Formula & Symmetry & Case & Method & Remark & Result \\
\hline
the Cu vacancy on Al/Cu-terminated D513 Cu2Al3(10-10) & - & ideal cut, lowest-energy termination & r2SCAN + transition-state theory with r2SCAN vibrations & this method missed its lab check on pure metals' adatoms; its lowest form is Cu vacancy plus Al on Cu's site plus Cu on Al's site; this ideal face wouldn't be stable in equilibrium & log10 of the surface-defect hopping diffusivity in cm²/s at 300 °C, parallel to [010] -15.6 \\
gas-phase dissociation ZrF4(py) → ZrF4 + pyridine & - & py: pyridine & PBE0-D3(BJ)//ωB97X-D3(BJ) & not checked against measurements & bond dissociation energy D_0 1.01 eV \\
RhSi & Pnma & free-standing 0.43 nm diameter [100] nanowire, 6 atoms per repeat, as Rh3Si3 & RPBE on rescaled r2SCAN geometries & this method missed its lab check on elements' work functions; partly reconstructed from the ideal cut & Φ 3.84 eV \\
H:Si(111) surface & - & reaction Si2H6(g) + H* → Si2H5* + H2(g) (exchange with a surface group; the molecule's Si atom gives one of its own H atoms to the leaving group, and takes the surface's) at a surface Si atom, calculated in a cell of 1.15 square nanometers & r2SCAN+rVV10 & - & length of the new Si-Si bond in the product 2.35 Å; final length of the Si-H bond formed in the reaction 1.49 Å \\
N-covered NiAl(110) surface with Al/Ni termination (atomic N adlayer) & - & 0.94 nm² of surface per periodic cell & r2SCAN+rVV10//rev-vdW-DF2 & not checked against measurements & average formation energy per adsorbate at a coverage of 1.1 nm⁻², relative to gas-phase N2 -0.56 eV \\
wurtzite GaN doped with 8.33% B on the cation sites & - & (0001) film, equibiaxial strain 0%, one SQS realization, cell contents Ga44B4N48 & PBEsol & not checked against measurements & ε⊥(0) relative to c at fixed strain 10.24; static relative permittivity εr along c at constant strain 11.44 \\
gas-phase reaction SbH3 + NH3 → SbH2(NH2) + H2 & - & - & transition-state theory on ωB97M-V//PBE0-D3(BJ) & not checked against measurements; the barrier from the reactants' complex may be much higher & base-10 logarithm of the per-molecule reaction rate in s⁻¹ at 200 °C and p(co-reactant) = 100 Pa -17.5; base-10 logarithm of the per-molecule reaction rate in s⁻¹ at 300 °C and p(co-reactant) = 100 Pa -13.8; base-10 logarithm of the per-molecule reaction rate in s⁻¹ at 400 °C and p(co-reactant) = 100 Pa -11.2 \\
amorphous In-Ga-Zn-O (In:Ga:Zn = 3:1:1) & - & O atom (bonded to 2 In and 1 Ga at 1.82 to 2.13 Å), quenched, defect-free, sample ID 4 & r2SCAN with semicore states & such values missed their lab check; a learned potential made the glass & ¹⁷O NMR quadrupolar coupling parameter C_Q 5.16 MHz \\
Mo(NtBu)2(NMe2)2 adsorbed on amorphous HfO2 with 6.7 OH per nm² & - & associative (non-dissociative) adsorption at 0.42 nm⁻² & HSE06-D3//r2SCAN+rVV10 & not checked against measurements; one small patch, and a learned potential made the glass; at best metastable, as a reacted form is lower in r2SCAN+rVV10 & adsorption energy, defined as E(adsorbate/surface) − E(surface) − E(free adsorbate) -1.82 eV \\
gas-phase electron-impact reaction e + SnH2Cl → SnH2⁺ + Cl + 2e with the cation as loosely bound fragments & - & - & r2SCAN-D4//ωB97X-D3(BJ) & not checked against measurements & thermochemical threshold at 0 K 10.86 eV \\
Ru (0001), bare & - & inhibitor layer of (diethylamino)trimethylsilane (bound by SiMe3(NEt2) → SiC7H18N* + ½ H2), cell footprint 1.57 nm² & rev-vdW-DF2//r2SCAN+rVV10 & r2SCAN+rVV10 missed its lab check on layers' densities and losses & reaction energy per additional molecule on increasing the coverage from 1.3 to 1.9 nm⁻² -0.88 eV \\
the reaction SiIN(CH3)2* → N(CH3)2* + SiI* on Si-terminated tetragonal MoSi2(112) & - & - & harmonic transition-state theory on RPBE//rev-vdW-DF2 & - & log10 of the forward rate coefficient in s⁻¹ at 200 °C 12.2; log10 of the forward rate coefficient in s⁻¹ at 300 °C 12.3; log10 of the forward rate coefficient in s⁻¹ at 400 °C 12.5 \\
amorphous Al2O3 with 7.2 OH per 100 Å² of surface & - & reaction PH2(tBu) → C4H10P* + H* (by P-H scission, with the H going to the surface's O; PH2(tBu) = (tert-butyl)phosphine), cell footprint 1.11 nm² & optB88-vdW//r2SCAN+rVV10 & r2SCAN+rVV10 missed its lab check on barriers; a lower path may exist; one patch of a glass that a learned potential made; the slab has a lower form & activation energy Ea referenced to the adsorbed state 1.79 eV; TS energy relative to separated reactants 0.77 eV \\
an extra Mg atom in amorphous In2O3 & - & Fermi level at mid-gap & HSE06 on r2SCAN geometries & not checked against measurements; a learned potential made the glass & lowest-energy charge state 2 e \\
low-density non-crystalline InGaZnO4 (mass density 4.75 g/cm³) & - & In atom (neighbours O at 2.05, 2.11, 2.12, 2.16 and 2.23 Å; nearest metal In at 3.28 Å; 4.94 Å from the defect) at an O vacancy (charge +1; the missing O was bonded to 1 In and 2 Zn; nearest metals In at 1.9 Å, Zn at 2.4 Å, Zn at 2.7 Å, Ga at 3.2 Å and Ga at 3.4 Å) & LAK on r2SCAN geometries & a learned potential made the glass; this form is never the stable one in HSE06 & site-projected s spin magnetisation (PAW sphere) 0.006 electrons; p-orbital spin population in the atom's PAW sphere 0.000 electrons; l = 2 spin population in the atom's PAW augmentation sphere 0.000 electrons \\
outward N diffusion at Al-terminated θ-CuAl2(001) & - & 9.6 at./nm² of adsorbed N (7 per simulation cell), weakest-bound atom migrating from the deeper (2.15–4.3 Å) to the shallower (≤ 2.15 Å) subsurface region, most stable site in each, others as surface spectators & BEEF-vdW + harmonic transition-state theory on rescaled rev-vdW-DF2 geometries and vibrations & not checked against measurements; the layer reconstructs the surface, and other reconstructions may be lower; a whole plane shifted sideways, so it may depend on the slab's size; metastable, as a structure with another adatom moved lies lower; a lower minimum on the inner side makes the barrier from there higher; the saddle leads to a state with another adatom moved & log10 k (k in s⁻¹) at 200 °C 2.0; log10 k (k in s⁻¹) at 300 °C 4.0; log10 k (k in s⁻¹) at 400 °C 5.3 \\